Calculated properties

At the r²SCAN level, Ba2CaPb3S6 (C2/m) shows an average ε∞ of 6.680 and a static refractive index n(0) averaged over directions of 2.585.